Computed values

## Zr2Ni4GaSb in P-3m1
PBEsol results
DOS near E$_{F}$ (about ±0.4 eV): 0.559 states/eV per atom

## Mn2 Si1 Ta1 in #225
PBEsol results
unit-cell edge length a: 5.808 Å
crystal density: 10.81 g/cm³
average nearest-neighbour interatomic distance: 2.515 Å
shortest interatomic distance d$_{min}$: 2.515 Å

## Mo1 Nb1 S8 Zr2 in #44, neutral S monovacancy (VS) (site 1 of 4), 24-atom simulation cell
HSE06 results
DOS near E$_{F}$ (about ±0.4 eV): 0.312 states/eV per atom

## In1 Ti3 in #225, (110)-oriented surface, 6.9 Å thick
r2SCAN results
remark: doubtful: the cell's symmetry or starting geometry may have kept it from a lower structure
max. atomic spin moment m$_{s}$: 1.488 μ_B

## Ge2 Nb2 W1 in #127
HSE06 results
average volume per atom: 16.0 A^3/atom

## Cd3 S4 Se2 Zn3 in #8
HSE06 results
average volume per atom: 23.6 A^3/atom

## Al5 Fe1 Ru4 in #123, neutral antisite Ru on the Al sublattice (RuAl) (site 1 of 3), 40-site supercell, all Δμ = 0 relative to the elemental phases
r2SCAN results
remark: doubtful
E$_{f}$: 1.88 eV

## F2 Sr2 Te2 Zn1 in #115, Co at the Zn position (CoZn), substitution level 1/4
AK13 results
total spin magnetic moment of the cell: 3.003 μ_B
max. atomic spin moment m$_{s}$: 2.421 μ_B

## Ga1 In2 P2 Sb1 in #44, Si at the Ga position (SiGa), substitution level 1/5
r2SCAN results
unit-cell edge length a: 4.245 Å
b-axis lattice constant: 12.54 Å
lattice parameter c: 6.019 Å
average nearest-neighbor distance at the 4-coordinate dopant site: 2.442 Å
lattice volume change on a per-atom basis: 0.462 %

## CsNa3La2Ru2O12 in P-4m2
PBEsol+DMFT results
largest lasting magnetic moment of any d shell in the paramagnetic regime: 0.517 μ_B
max. instantaneous d moment: 1.760 μ_B
mass enhancement m*/m: 1.296

## Ta5W4Mo in P4/mmm, Hf substituting for Ta (site 3 of 3), 1 in 20
r2SCAN results
substitutional energy: 0.67 eV

## Ag4SiCO6 in Pm
SevenNet-0 (machine-learned potential) results
θ$_{D}$ from the mean sound velocity: 226.1 K